Computed values

Formula & Symmetry & Case & Theory & Remark & ¹¹⁹Sn isotropic hyperfine parameter [MHz] & Anisotropic ¹¹⁹Sn hyperfine coupling constant b (A∥ = a + 2b) [MHz] \\
\hline
rutile O$_2$Sn & - & aluminum-tantalum pair (Al$_{\mathrm{Sn}}$–Ta$_{\mathrm{Sn}}$), charge +1, spin 1/2, about Cs symmetry, nucleus: Sn with 6 O at 2.01 to 2.21 Å, 2.21 Å from the atom with the most spin & DFT-HSE06 & the isotropic part lacks core polarization & 93.8 & 4.75 \\
zinc-blende GaAs & F-43m & Sn on Ga's site next to a vacancy of As, charge +1, spin 1/2, about Cs symmetry, nucleus: Sn with 3 As at 2.71 to 2.73 Å, part of the defect, 3.32 Å from the atom with the most spin & r2SCAN on HSE06 geometries & this charge is never the stable one; the isotropic part lacks core polarization & -2713 & -52.9 \\